LaYO3 (P3m1) by DFT-PBE -> E_form -3.47 eV atom⁻¹